Simulation summary

Q: What does r²SCAN give for Y2NiIrSi4 (Amm2)?
A: The occupation n_3p per Si atom is 2.9 and the occupied Si 3p band centre relative to EF is -3.88 eV.

Q: What does r²SCAN give for CaAuGa3 (I4mm)?
A: The occupation n_5d per Au atom is 9.6, the occupied Au 5d band centre relative to EF is -5.26 eV, the occupation n_4s per Ga atom is 1.2, the occupied Ga 4s band centre relative to EF is -6.47 eV, the occupation n_4p per Ga atom is 2.4 and the occupied Ga 4p band centre relative to EF is -3.44 eV.

Q: What does r²SCAN give for ScFe2Pt9 (P4/mmm)?
A: The occupation n_3d per Sc atom is 1.9, the occupied Sc 3d band centre relative to EF is -3.20 eV, the occupation n_3d per Fe atom is 6.3, the occupied Fe 3d band centre relative to EF is -4.24 eV, the occupation n_5d per Pt atom is 9.0 and the occupied Pt 5d band centre relative to EF is -3.58 eV.

Q: What does r²SCAN give for BaRhGa4 (Pmma)?
A: The occupation n_4p per Ga atom is 2.2 and the occupied Ga 4p band centre relative to EF is -3.18 eV.

Q: What does r²SCAN+rVV10 give for C12H11N5O (P2_1)?
A: The occupation n_2p per C atom is 2.6, the occupied C 2p band center relative to the valence band maximum is -5.39 eV, the occupation n_1s per H atom is 0.6, the occupied H 1s band center relative to the valence band maximum is -6.45 eV, the occupation n_2p per O atom is 4.0 and the occupied O 2p band center relative to the valence band maximum is -5.09 eV.

Task: estimate the r²SCAN+U result for RbSrNpBr6 (P-31c).
Answer: occupation n_4p per Rb atom 6.0, occupied Rb 4p band center relative to the valence band maximum -10.32 eV, occupation n_6d per Np atom 1.7, occupation n_5f per Np atom 4.2, occupied Np 5f band center relative to the valence band maximum -0.29 eV and occupation n_4p per Br atom 5.5

Task: estimate the r²SCAN result for Ba2Pt6ZnP (R-3m).
Answer: occupation n_3p per P atom 3.7 and occupied P 3p band centre relative to EF -5.32 eV

Q: What does r²SCAN+rVV10 give for C8H12N2O4S2Zn (P21)?
A: The occupation n_2p per C atom is 2.6, the occupied C 2p band center relative to the valence band maximum is -5.81 eV, the occupation n_2p per O atom is 4.8, the occupied O 2p band center relative to the valence band maximum is -3.70 eV, the occupation n_3p per S atom is 4.1 and the occupied S 3p band center relative to the valence band maximum is -2.22 eV.

Task: estimate the r²SCAN+rVV10 result for C8H12N6NiO2S2 (P2_1/c).
Answer: occupation n_3d per Ni atom 8.2, occupied Ni 3d band center relative to the valence band maximum -1.49 eV, occupation n_2p per C atom 2.8, occupied C 2p band center relative to the valence band maximum -5.23 eV, occupation n_2p per O atom 4.9 and occupied O 2p band center relative to the valence band maximum -3.35 eV

Q: What does r²SCAN+rVV10 give for La6GeP2S3 (C2/m)?
A: The occupation n_5d per La atom is 2.0, the occupation n_4f per La atom is 0.2, the occupied La 4f band centre relative to EF is -2.26 eV, the occupation n_4s per Ge atom is 1.3, the occupied Ge 4s band centre relative to EF is -7.54 eV and the occupation n_4p per Ge atom is 3.0.

Q: What does r²SCAN give for Sc4Co2NiIr (R-3m)?
A: The occupation n_3d per Sc atom is 2.0, the occupied Sc 3d band centre relative to EF is -2.10 eV, the occupation n_3d per Co atom is 7.9, the occupied Co 3d band centre relative to EF is -1.82 eV, the occupation n_3d per Ni atom is 8.8 and the occupied Ni 3d band centre relative to EF is -2.32 eV.

Q: What does r²SCAN give for Ba2Au7Sb (P-4m2)?
A: The occupation n_5p per Ba atom is 6.0, the occupied Ba 5p band centre relative to EF is -13.64 eV, the occupation n_5d per Au atom is 9.8, the occupied Au 5d band centre relative to EF is -4.20 eV, the occupation n_5s per Sb atom is 1.8 and the occupied Sb 5s band centre relative to EF is -9.33 eV.